Computed values

Mg3Rh2H12 (P-3); the RPA on a reaction (on r²SCAN's orbitals); mean energy to give off all its H2 by the RPA: 0.26 eV per molecule